First-principles data

## Ca2TiWO6 (P21/c)
r²SCAN+U results
E$_{f}$: -3.03 eV per atom

## Ag$_{2}$KCl$_{3}$ (No. 63)
r²SCAN+rVV10 results
E$_{f}$: -1.13 eV per atom